DFT (PBEsol) run on MgCdTiSnO6 (R3) finished: energy of mixing from Cd2TiSnO6 and Mg2TiSnO6 in the R3 structure = 6.033 meV/atom, hole mass (harmonic mean over directions) = 1.378 m_e